Simulation summary

We ran r²SCAN with semicore states on an O atom (bonded to 2 Ga and 1 Zn at 1.80 to 2.00 Å) in amorphous InGaZnO4 with a low mass density of 5.53 g cm⁻³ (defect-free, melt-quenched sample 2) (remark: such values missed their lab check; a learned potential made the glass) and found that its NQCC C_Q for ¹⁷O is -4.10 MHz.
We ran optB88-vdW//r²SCAN+rVV10 on TiCl4 adsorbed on a full inhibitor layer of acetylacetone (enol) (bound by Hacac → C5H7O2* + ½ H2; 3.4 per nm²), less one molecule per cell, on clean TiN(100) surface (surface cell area 1.78 nm²) (remark: not checked against measurements; it binds more strongly between the inhibitors; the adsorbed precursor is ionized, so this holds only at about one per cell) and found that its energy change on adsorption of the intact molecule (negative if bound) is -0.96 eV.
When gaseous TaCl4(OtBu) (name: (tert-butoxo)tetrachlorotantalum) is calculated with ωB97M-V without VV10//ωB97X-D3(BJ), the molecular dipole moment is 4.89 D.
We ran r²SCAN+rVV10 on the reaction Ru(tmm)(CO)3 → Ru(tmm)(CO)2* + CO (Ru(tmm)(CO)3 = tricarbonyl(trimethylenemethane)ruthenium) at a full inhibitor layer of aniline (bound by aniline + OH* → C6H6N* + H2O; 3.8 per nm²), less one molecule per cell, on disordered RuO2 layer on Ru(0001), with 3.8 OH per nm² (a model of ruthenium's native oxide) (1.57 nm² cell) (remark: not checked against measurements; from a constrained structure, not a true saddle; one patch of a glass that a learned potential made; the true top may be higher) and found that its transition-state level, with the zero of energy at the separated reactants is 0.55 eV, its Ea from the adsorbed state is 1.46 eV and its shift of the transition-state energy by the inhibitor, inhibited less uninhibited surface, each at its best site is 0.23 eV.
When the reaction Hf(C2H5)* + 3 Cl* → Hf vacancy + HfCl3(C2H5)(g) at a top Hf atom (originally bonded to 4 O and 3 Cl) on chlorinated (-111)-oriented slab of monoclinic HfO2 with 9.2 × 10¹⁴ chlorine atoms per cm² (1.31 nm² supercell) is calculated with HSE06-D3(BJ)//r²SCAN+rVV10 (remark: not checked against measurements; includes the strain of a crowded layer; may include a rearrangement of the surface), the ΔE_des of the etch product is 1.93 eV.
We ran r²SCAN-D4//ωB97X-D3(BJ) on the gas-phase dissociative electron attachment e⁻ + ZnMe2(SMe2) → ZnMe(SMe2) + CH3⁻ (remark: not checked against measurements) and found that its 0 K thermochemical limit for the reaction is 3.05 eV.
When a C atom (bonded to 3 H and O) of intact adsorbed SiMe3(OMe) on bare Cu(111) (coverage 1.14 per nm²) is calculated with RPBE ΔSCF on r²SCAN+rVV10 geometries (remark: its lab check passed, but had no case like this), the carbon 1s electron binding energy below the Fermi level after calibration against a single experimental peak is 286.14 eV.
We ran PBEsol on Ni in bcc Mo at the Σ = 3 symmetric tilt boundary, GB plane (112), rotation axis [1-10] (0.73 nm² per solute atom) (remark: only its sign in r2SCAN was checked against measurements) and found that its Rice-Wang change in work of separation per solute atom, solute at its most stable site on either fracture surface (negative if embrittling) is -0.61 eV.
When Cl2 adsorbed on bare CoSi2(111), ending in a Si-Co-Si trilayer (coverage 0.91 per nm², reacted: split into 2 × Cl (on Co and Si), 1 Cl-Cl bond opened) is calculated with r²SCAN+rVV10, the dispersion component of the adsorption energy from the nonlocal correlation functional is -0.28 eV.
We ran r²SCAN+rVV10 on the reaction SnH4(g) + H* → SnH3* + H2(g) (exchange with a surface group; the molecule's Sn atom gives one of its own H atoms to the leaving group, and takes the surface's) at a surface Si atom on hydrogen-passivated silicon (110) surface (1.25 nm² supercell) (remark: not checked against measurements) and found that its adsorption energy prior to reaction, negative for binding is -0.17 eV, its energy change on going from the separated reactants to the separated products is -0.42 eV, its reaction energy excluding product desorption (separated reactants to adsorbed products) is -0.45 eV and its energy required to desorb the gaseous product is 0.03 eV.
When the dissociation of adsorbed BH3 into adsorbed BH2 and H on F-precovered Ru(0001) (11.8 F atoms per nm²) (supercell area of 1.02 nm²) is calculated with harmonic transition-state theory on rev-vdW-DF2 (remark: this method missed its lab check on clean surfaces' barriers; the barrier may be too high, as the path starts above the reactants' lowest state; any barrier to entering the layer is left out), the base-10 logarithm of the reaction probability per incident gas molecule at 300 °C, if not blocked by the layer is -0.8.
When the initial uptake of bis(cyclopentadienyl)dihydridomolybdenum after the inhibitor bis(dimethylamino)dimethylsilane (100 Pa; a layer with a one-molecule gap in each cell wherever it stays) on clean Mo(110) compared with amorphous SiO2 with an OH density of 4.1 nm⁻² (precursor partial pressure 10 Pa) is calculated with transition-state theory on optB88-vdW//r²SCAN+rVV10 (no better than guessing on published processes) (remark: r2SCAN+rVV10 missed its lab check on sticking probabilities; first steps on ideal surfaces, not a film's selectivity; one patch of a glass that a learned potential made; the slab has a lower form; this approach missed its lab check on selectivity; uptake on Mo(110) may be too high; uptake on SiO2 is rough), the log10 of the relative uptake rate on Mo(110) versus SiO2 at 150 °C is 23.5, the log10 of the relative uptake rate on Mo(110) versus SiO2 at 250 °C is 19.8 and the log10 of the relative uptake rate on Mo(110) versus SiO2 at 350 °C is 17.3.